Simulation summary

Task: estimate the r²SCAN+rVV10 result for Fe4S3 [P-1, #2].
Answer: volume 17.7 Å³ per atom

Task: estimate the r2SCAN meta-GGA result for CrFe3Mo4Pt8 [P4/mmm, #123].
Answer: volume 14.6 Å³ per atom